DFT-PBEsol predicts that InGaSe₃ in I4/mcm has a formation energy from the elements of -0.09 eV per atom.
DFT-PBEsol predicts that ordered Hf₀.₂₅Zr₀.₂₅Ti₀.₅Si₂ in Amm2 has a formation energy from the elements of -0.68 eV per atom.
vdW-DF2 gives SnTaSeTe₃ in P3m1 a formation energy from the elements of -0.09 eV per atom.
In experiments on LaAlO3 (perovskite, R-3c), the formation enthalpy is -1801.6 kJ/mol (298 K). LAK predicts that LaAlO3 in I4/mcm (remark: doubtful: it includes the strain energy of another functional's geometry) has a formation energy from the elements of -3.66 eV per atom.
MACE-MPA-0 (machine-learned potential) gives La₂Au₄AgGa in R3̄m a formation energy from the elements of -0.63 eV per atom.
PBE+U gives LiFeRhF6 in P42nm a formation energy from the elements of -2.44 eV per atom.
DFT-PBEsol predicts that Ga4Sn3Pb in I-42m has a formation energy from the elements of 0.07 eV per atom.
MACE-MPA-0 (machine-learned potential) gives ordered LiTa₀.₅Nb₀.₅Se₃ in R3 a formation energy from the elements of -0.81 eV per atom.
r2SCAN+rVV10 predicts that TaW₅CN₅ in P3m1 (remark: doubtful: it includes the strain energy of another functional's geometry) has a formation energy from the elements of -0.08 eV per atom.
MACE-MPA-0 (machine-learned potential) predicts that Al₂AsBr in Cm (remark: doubtful: it includes the strain energy of another functional's geometry) has a formation energy from the elements of -0.37 eV per atom.
DFT-r2SCAN gives SiTa in I4̄m2 a formation energy from the elements of 0.17 eV per atom.
DFT-r2SCAN predicts that Cd4TeSeS2 in Cm has a formation energy from the elements of -0.70 eV per atom.
DFT-PBEsol gives Ge2ZrTiO6 in P4mm a formation energy from the elements of -2.31 eV per atom.
TPSS gives Sn2GeSi7 in Imm2 (remark: doubtful: it includes the strain energy of another functional's geometry) a formation energy from the elements of 0.11 eV per atom.
DFT-PBE gives ordered Sn₀.₂Ge₀.₈S₀.₂Se₀.₈ in C2/m (remark: doubtful: it includes the strain energy of another functional's geometry) a formation energy from the elements of -0.22 eV per atom.
DFT-PBE predicts that ordered InAs₀.₂Sb₀.₈ in R3m has a formation energy from the elements of -0.13 eV per atom.